First-principles data

When Tl5CoF8 [R-3m] is calculated with r2SCAN meta-GGA, the maximum local spin moment is 3.190 Bohr magnetons.